When a neutral tellurium-on-sulfur antisite defect (site 1 of 2) in Pb4S2SeTe (space group #10) (32-atom cell, chemical potentials of the pure elements) is calculated with PBE (remark: doubtful), the formation energy is 0.68 eV.